Calculated properties

Crystal & Symmetry & Case & Theory & Remark & Result \\
\hline
Al5P3As2 & I-4m2 & - & PBEsol & - & transverse sound velocity v$_{t}$ of the polycrystalline aggregate 3.842 km/s; Debye temperature (elastic) 458.6 K \\
trigonal SnVS$_{4}$ & P3m1, no. 156 & - & PBE+D3(BJ) & - & unit-cell parameter a 3.471 Å; c lattice constant 11.42 Å; density 4.153 g cm⁻³; ⟨d$_{NN}$⟩ 2.469 Å; minimum first-shell coordination distance d$_{min}$ of V 2.405 Å; maximum distance from V to its first-shell neighbors 2.410 Å \\
trigonal InCuAg$_{2}$ & P3m1, no. 156 & pressure: 5 GPa & r2SCAN & doubtful & average band velocity magnitude at E$_{F}$ 9.307 10⁵ m/s \\
cubic ordered SnHf$_{0.5}$Zr$_{0.5}$O$_{3}$ & Fm-3m, no. 225 & - & PBEsol & - & CBM effective mass 0.24 m0 \\
SnGeSi6 & Amm2 & +1.6% uniaxial strain along [010] & r2SCAN & - & ΔE vs. the undeformed cell 2.551 meV atom⁻¹; uniaxial tensile stress (negative in compression) 2.325 GPa \\
antiperovskite Sr3SnO & Pm-3m & - & PBE+D3(BJ) & - & volume 27 Å3/atom \\
hexagonal Sn$_{2}$Al$_{2}$CeLa & P-6m2, no. 187 & - & PBEsol & - & maximum local spin moment 0.814 μB \\
tetragonal PdFe$_{2}$ & I4/mmm, no. 139 & - & PBE & - & density of electronic states g(E) within roughly 0.2 eV on either side of the Fermi level 0.803 states/eV per atom; average band velocity magnitude at E$_{F}$ 3.540 10⁵ m/s; spin polarization near the Fermi level -61.13 %; maximum local spin moment 2.761 μB \\